Relaxed structures from a DFT study of Si3H8 adsorbed on Co/Si-terminated CoSi(100) precovered with 3.4 CH2CHCH2 per nm²

They can include metastable forms and reference structures, such as a clean host or a free molecule. Learned potentials proposed many of the starting structures, and made any amorphous part.

A slab (C12Co48H28Si51), relaxed in rev-vdW-DF2 with the first 48 atoms held:
139
Lattice="12.4992 0 0 -3.1248 9.3744 0 0 0 30" pbc="T T F"
Co 0 2.219 6
Co 6.25 2.219 6
Co 3.125 5.344 6
Co 9.374 5.344 6
Co 0 8.469 6
Co 6.25 8.469 6
Si 0.983 0 6.055
Si 7.232 0 6.055
Si 4.107 3.125 6.055
Si 10.357 3.125 6.055
Si 0.983 6.25 6.055
Si 7.232 6.25 6.055
Si 4.687 0.58 6.874
Si 10.937 0.58 6.874
Co 2.468 1.562 6.929
Co 8.718 1.562 6.929
Si 1.562 3.704 6.874
Si 7.812 3.704 6.874
Co -0.657 4.687 6.929
Co 5.593 4.687 6.929
Si -1.562 6.829 6.874
Si 4.687 6.829 6.874
Co 2.468 7.812 6.929
Co 8.718 7.812 6.929
Co 4.687 2.468 8.21
Co 10.937 2.468 8.21
Co 1.562 5.593 8.21
Co 7.812 5.593 8.21
Co -1.562 8.718 8.21
Co 4.687 8.718 8.21
Si 0.58 1.562 8.264
Si 6.829 1.562 8.264
Si 3.704 4.687 8.264
Si 9.954 4.687 8.264
Si 0.58 7.812 8.264
Si 6.829 7.812 8.264
Co 5.344 0 9.139
Co 11.594 0 9.139
Si 3.125 0.983 9.084
Si 9.374 0.983 9.084
Co 2.219 3.125 9.139
Co 8.469 3.125 9.139
Si 0 4.107 9.084
Si 6.25 4.107 9.084
Co -0.906 6.25 9.139
Co 5.344 6.25 9.139
Si 3.125 7.232 9.084
Si 9.374 7.232 9.084
Co 0.021 2.243 10.42
Co 6.271 2.244 10.42
Co 3.142 5.347 10.418
Co 9.392 5.347 10.418
Co 0.012 8.468 10.417
Co 6.262 8.468 10.417
Si 4.111 3.147 10.491
Si 10.361 3.147 10.49
Si 0.98 6.23 10.504
Si 7.23 6.23 10.504
Si -2.143 9.367 10.483
Si 4.107 9.367 10.483
Si 4.7 0.576 11.264
Si 10.95 0.575 11.264
Co 2.477 1.554 11.314
Co 8.726 1.554 11.314
Si -1.556 6.802 11.341
Si 4.693 6.802 11.341
Co 2.472 7.762 11.322
Co 8.722 7.762 11.322
Si 1.584 3.67 11.35
Si 7.834 3.671 11.35
Co -0.655 4.68 11.376
Co 5.595 4.68 11.375
Co 4.756 2.492 12.571
Co 11.006 2.491 12.569
Co 1.592 5.532 12.605
Co 7.843 5.533 12.605
Co -1.558 8.713 12.572
Co 4.692 8.713 12.572
Si 0.611 1.56 12.821
Si 6.861 1.561 12.823
Si 0.588 7.764 12.823
Si 6.837 7.764 12.821
Si 3.719 4.668 12.876
Si 9.969 4.668 12.875
Co 2.197 9.346 13.316
Co 8.446 9.346 13.317
Si 3.236 0.876 13.404
Si 9.486 0.876 13.404
Co -0.859 6.165 13.527
Co 5.392 6.165 13.525
Co 2.307 2.956 13.578
Co 8.558 2.957 13.577
Si 3.147 7.202 13.57
Si 9.396 7.2 13.571
Si 0.049 4.041 13.676
Si 6.301 4.042 13.676
C 1.741 3.43 15.503
C 7.997 3.435 15.503
C 0.239 3.479 15.524
C 6.495 3.484 15.526
C -1.736 6.234 15.501
C 4.517 6.23 15.499
C -0.44 6.766 15.474
C 5.81 6.769 15.471
C 3.276 7.074 15.492
C 9.527 7.082 15.496
C 2.491 2.236 15.551
C 8.746 2.24 15.551
H -0.198 2.473 15.634
H 6.058 2.479 15.642
H -0.309 7.848 15.575
H 5.937 7.851 15.572
H 1.969 1.302 15.79
H 8.223 1.307 15.791
H 2.25 4.366 15.754
H 8.506 4.372 15.752
H 4.388 5.181 15.78
H 10.63 5.186 15.783
H 0.398 6.166 15.827
H 6.651 6.173 15.823
H 3.533 2.277 15.881
H 9.788 2.281 15.879
H 3.435 8.065 15.944
H 9.692 8.077 15.938
H 2.417 6.588 15.971
H 8.666 6.604 15.981
H -0.164 4.144 16.304
H 6.095 4.153 16.304
H 7.226 8.401 18.19
H -1.488 8.728 18.391
H 7.412 6.025 18.63
H -1.284 6.359 18.859
Si 7.251 7.367 19.271
Si -1.443 7.707 19.484
H 5.943 7.398 19.992
H -0.254 7.982 20.345
Si 9.058 7.778 20.711
H 8.899 9.122 21.349
H 9.091 6.75 21.797

A slab (C12Co48H28Si51), relaxed in rev-vdW-DF2 with the first 48 atoms held:
139
Lattice="12.4992 0 0 -3.1248 9.3744 0 0 0 30" pbc="T T F"
Co 0 2.219 6
Co 6.25 2.219 6
Co 3.125 5.344 6
Co 9.374 5.344 6
Co 0 8.469 6
Co 6.25 8.469 6
Si 0.983 0 6.055
Si 7.232 0 6.055
Si 4.107 3.125 6.055
Si 10.357 3.125 6.055
Si 0.983 6.25 6.055
Si 7.232 6.25 6.055
Si 4.687 0.58 6.874
Si 10.937 0.58 6.874
Co 2.468 1.562 6.929
Co 8.718 1.562 6.929
Si 1.562 3.704 6.874
Si 7.812 3.704 6.874
Co -0.657 4.687 6.929
Co 5.593 4.687 6.929
Si -1.562 6.829 6.874
Si 4.687 6.829 6.874
Co 2.468 7.812 6.929
Co 8.718 7.812 6.929
Co 4.687 2.468 8.21
Co 10.937 2.468 8.21
Co 1.562 5.593 8.21
Co 7.812 5.593 8.21
Co -1.562 8.718 8.21
Co 4.687 8.718 8.21
Si 0.58 1.562 8.264
Si 6.829 1.562 8.264
Si 3.704 4.687 8.264
Si 9.954 4.687 8.264
Si 0.58 7.812 8.264
Si 6.829 7.812 8.264
Co 5.344 0 9.139
Co 11.594 0 9.139
Si 3.125 0.983 9.084
Si 9.374 0.983 9.084
Co 2.219 3.125 9.139
Co 8.469 3.125 9.139
Si 0 4.107 9.084
Si 6.25 4.107 9.084
Co -0.906 6.25 9.139
Co 5.344 6.25 9.139
Si 3.125 7.232 9.084
Si 9.374 7.232 9.084
Co 0.02 2.244 10.422
Co 6.269 2.243 10.421
Co 3.142 5.349 10.421
Co 9.392 5.349 10.422
Co 0.01 8.47 10.419
Co 6.26 8.469 10.419
Si 4.111 3.148 10.492
Si 10.361 3.148 10.492
Si 0.98 6.232 10.504
Si 7.23 6.232 10.504
Si -2.143 9.368 10.483
Si 4.106 9.368 10.482
Si 4.699 0.576 11.268
Si 10.949 0.577 11.268
Co 2.473 1.557 11.313
Co 8.723 1.556 11.311
Si 7.831 3.672 11.35
Si -1.558 6.807 11.343
Si 4.692 6.807 11.343
Co 2.469 7.765 11.323
Co 8.719 7.765 11.323
Si 1.582 3.673 11.351
Co -0.656 4.686 11.373
Co 5.593 4.686 11.372
Co 4.749 2.493 12.569
Co 10.999 2.494 12.57
Co 1.59 5.534 12.606
Co 7.839 5.533 12.605
Co -1.561 8.719 12.573
Co 4.688 8.718 12.573
Si 0.603 1.566 12.819
Si 6.853 1.565 12.817
Si 0.584 7.77 12.821
Si 6.833 7.77 12.821
Si 3.717 4.673 12.874
Si 9.966 4.673 12.873
Co 2.195 9.347 13.322
Co 8.445 9.348 13.321
Si 3.234 0.881 13.409
Si 9.483 0.88 13.408
Co -0.862 6.17 13.527
Co 5.387 6.169 13.527
Co 2.3 2.964 13.574
Co 8.549 2.963 13.568
Si 3.145 7.201 13.575
Si 9.394 7.202 13.575
Si 0.043 4.045 13.681
Si 6.291 4.044 13.679
C 2.487 2.246 15.55
C 8.734 2.236 15.541
C 1.743 3.444 15.504
C 7.99 3.435 15.497
C 0.239 3.493 15.527
C 6.486 3.485 15.523
C -1.737 6.23 15.501
C 4.509 6.227 15.498
C -0.444 6.768 15.482
C 5.803 6.763 15.485
C 3.269 7.075 15.495
C 9.523 7.078 15.495
H -0.198 2.489 15.646
H 6.049 2.48 15.634
H -0.312 7.85 15.583
H 5.932 7.844 15.588
H 1.961 1.314 15.786
H 8.207 1.305 15.777
H 2.257 4.377 15.754
H 8.503 4.367 15.753
H 4.375 5.176 15.771
H 10.629 5.181 15.779
H 0.397 6.168 15.829
H 6.64 6.161 15.838
H 3.528 2.284 15.884
H 9.774 2.273 15.874
H 3.43 8.065 15.948
H 9.682 8.07 15.945
H 2.41 6.591 15.975
H 8.664 6.595 15.976
H 6.088 4.149 16.305
H -0.159 4.162 16.305
H 1.401 7.607 18.367
H 4.161 4.921 18.49
H 0.753 4.066 19.154
Si 0.859 7.192 19.697
H -0.622 7.375 19.684
Si 3.765 4.679 19.911
Si 1.45 4.966 20.128
H 4.186 3.299 20.293
H 1.442 8.086 20.74
H 4.493 5.656 20.773
H 1.009 4.586 21.506

A slab (C12Co48H20Si48), relaxed in rev-vdW-DF2 with the first 48 atoms held:
128
Lattice="12.4992 0 0 -3.1248 9.3744 0 0 0 27.5" pbc="T T F"
Co 0 2.219 6
Co 6.25 2.219 6
Co 3.125 5.344 6
Co 9.374 5.344 6
Co 0 8.469 6
Co 6.25 8.469 6
Si 0.983 0 6.055
Si 7.232 0 6.055
Si 4.107 3.125 6.055
Si 10.357 3.125 6.055
Si 0.983 6.25 6.055
Si 7.232 6.25 6.055
Si 4.687 0.58 6.874
Si 10.937 0.58 6.874
Co 2.468 1.562 6.929
Co 8.718 1.562 6.929
Si 1.562 3.704 6.874
Si 7.812 3.704 6.874
Co -0.657 4.687 6.929
Co 5.593 4.687 6.929
Si -1.562 6.829 6.874
Si 4.687 6.829 6.874
Co 2.468 7.812 6.929
Co 8.718 7.812 6.929
Co 4.687 2.468 8.21
Co 10.937 2.468 8.21
Co 1.562 5.593 8.21
Co 7.812 5.593 8.21
Co -1.562 8.718 8.21
Co 4.687 8.718 8.21
Si 0.58 1.562 8.264
Si 6.829 1.562 8.264
Si 3.704 4.687 8.264
Si 9.954 4.687 8.264
Si 0.58 7.812 8.264
Si 6.829 7.812 8.264
Co 5.344 0 9.138
Co 11.594 0 9.138
Si 3.125 0.983 9.084
Si 9.374 0.983 9.084
Co 2.219 3.125 9.138
Co 8.469 3.125 9.138
Si 0 4.107 9.084
Si 6.25 4.107 9.084
Co -0.906 6.25 9.138
Co 5.344 6.25 9.138
Si 3.125 7.232 9.084
Si 9.374 7.232 9.084
Co 0.016 2.238 10.429
Co 6.276 2.228 10.409
Co 3.128 5.332 10.41
Co 9.393 5.346 10.422
Co 0.018 8.486 10.418
Co 6.269 8.492 10.413
Si 0.987 0.024 10.476
Si 7.239 0.015 10.488
Si 4.104 3.115 10.493
Si 10.359 3.119 10.512
Si 0.975 6.233 10.489
Si 7.232 6.238 10.486
Si 4.709 0.552 11.291
Si 1.573 3.679 11.329
Si 7.825 3.679 11.344
Co 5.6 4.645 11.317
Si -1.536 6.812 11.297
Si 4.689 6.822 11.266
Co 2.486 7.767 11.281
Co 8.712 7.805 11.309
Si 10.954 0.544 11.359
Co 2.478 1.543 11.385
Co 8.719 1.553 11.366
Co -0.661 4.659 11.405
Co -1.521 8.727 12.54
Co 4.738 2.431 12.566
Co 10.96 2.403 12.607
Co 1.561 5.585 12.585
Co 7.828 5.581 12.587
Co 4.752 8.731 12.569
Si 9.968 4.635 12.841
Si 3.712 4.664 12.82
Si 0.599 7.8 12.806
Si 6.867 7.801 12.828
Si 0.596 1.52 12.878
Si 6.858 1.574 12.861
Co 5.32 6.223 13.321
Co 2.289 9.269 13.347
Si 9.475 7.118 13.385
Si 3.224 7.152 13.422
Co 8.514 3.034 13.532
Co 2.276 3.054 13.483
Co -0.917 6.228 13.514
Si 3.288 0.855 13.591
Si 0.102 3.973 13.634
Si 6.259 4.082 13.58
Co 8.572 9.175 13.566
Si 9.417 0.921 13.653
C 2.772 3.593 15.421
C -0.23 5.781 15.435
C 9.422 0.206 15.46
C 11.94 0.279 15.548
C 3.076 1.045 15.506
C 2.252 2.291 15.476
C 7.569 2.954 15.476
C 8.849 3.51 15.52
H 3.841 3.75 15.529
C 6.336 3.799 15.489
C -0.327 4.29 15.499
H 0.769 6.217 15.532
C -1.337 6.636 15.529
C 7.636 8.896 15.458
H 5.461 8.874 15.557
H 11.844 1.356 15.717
H 7.437 1.894 15.708
H 1.204 2.162 15.741
H 11.148 3.975 15.703
H 2.169 4.441 15.74
H 8.941 4.586 15.685
H -1.173 7.695 15.729
H 7.668 7.832 15.714
H 9.678 2.903 15.879
H 5.482 3.256 15.907
H 10.209 6.242 15.895
H -2.768 9.2 15.929
H 2.576 0.206 16.004
H 4.073 1.188 15.952
H 6.473 4.747 16.032
H 0.34 3.836 16.245
H 9.351 0.956 16.263
